Calculated properties

Compound  Space group  Method  Volume [Å3/atom]
MgCdSSe  R3m  MACE-MPA-0 (machine-learned potential)  26.7